Q: What does DFT-PBEsol give for In2AlP2As in P-3m1?
A: The near-Fermi-level density of states (DOS, window half-width ≈ 0.2 eV) is 0.437 states/eV per atom, the G_VRH is 36.64 GPa, the Young's modulus (Voigt–Reuss–Hill average) is 96.28 GPa, the stiffness matrix element C11 is 134.3 GPa, the stiffness matrix element C12 is 57.97 GPa and the stiffness matrix element C13 is 66.69 GPa.

Q: What does optB86b-vdW give for Ga2TeSe in R-3m, no. 166 ([11-20], [1-100] shear strain component = +4.5%)?
A: The near-Fermi-level density of states (DOS, window half-width ≈ 0.2 eV) is 0.401 states/eV per atom and the mean Fermi velocity ⟨vF⟩ is 9.312 10⁵ m/s.

Task: estimate the r²SCAN+SOC result for SrAg2Al in R3m (on the lattice of SrAg2Zn).
Answer: near-Fermi-level density of states (DOS, window half-width ≈ 0.2 eV) 0.495 states/eV per atom and mean Fermi velocity ⟨vF⟩ 6.713 10⁵ m/s

Q: What does r²SCAN+rVV10 give for Ru2C in Pnnm, no. 58 (with the lattice vectors of Co2C)?
A: The near-Fermi-level density of states (DOS, window half-width ≈ 0.2 eV) is 0.777 states/eV per atom.